DFT results

Within DFT (PBEsol), Al3As2P in #44 (-0.5% [010] uniaxial strain) is found to have a V/N of 22.0 A^3/atom.
A15 V3As in Pm-3n (+1.5% biaxial strain in the (110) plane) was studied in DFT (PBE), where its energy relative to the unstrained structure equals 6.355 meV atom⁻¹ and its average in-plane stress (σxx + σyy)/2 (tensile > 0) equals 5.146 GPa.
Within DFT (PBE), β-CoGa (+0.8% [111] uniaxial strain) is found to have a density of electronic states g(E) within roughly 0.2 eV on either side of the Fermi level of 0.629 states/eV per atom, an avg. Fermi velocity vF of 2.510 10⁵ m/s, an energy relative to the unstrained structure of 0.546 meV atom⁻¹ and a uniaxial stress (+ tensile, − compressive) of 2.019 GPa.
Ca6N2PSb in P4/mmm was studied in PBE0@PBE, where its computed smallest direct gap equals 2.195 eV.
As2MnY in #129 was studied in DFT-LDA, where its magnetic moment per atom equals 0.45 Bohr magnetons per atom.
Within PET-MAD-S 1.6 (machine-learned potential), a 2D form of Se4SnZr (-0.75% equibiaxial in-plane strain) is found to have an energy relative to the unstrained structure of 1.151 meV atom⁻¹ and an average in-plane stress σ2D (+ tensile, − compressive) of -0.586 N/m.
rhombohedral BaO3Ti was studied in DFT (PBE), where its energy relative to the Amm2 phase equals -0.44 meV atom⁻¹.
Sr2ZrTiO6 in Pmm2 (on the lattice of Ba2ZrTiO6) was studied in HSE06 hybrid DFT, where its computed VBM–CBM gap equals 3.98 eV.
Within DFT (PBEsol), BC2Ga2 in #139 is found to have a lattice parameter a of 3.264 Å, a c of 10.13 Å, a crystal density of 5.361 g/cm3 and an average distance from each atom to its closest neighbor of 1.691 Å.
SSeSn in #156 was studied in PBE+D3(BJ), where its ΔEf equals -0.45 eV atom⁻¹.
Within PBEsol+SOC, Hg2ISb in #187 (under 0.5 GPa pressure) is found to have a density of states at the Fermi level of 0.503 states/eV per atom and an avg. Fermi velocity vF of 6.236 10⁵ m/s.
Within DFT (PBE), CeCuO4Sr in #107 (under 5 GPa pressure) (remark: doubtful) is found to have a density of electronic states g(E) within roughly 0.2 eV on either side of the Fermi level of 0.518 states/eV per atom.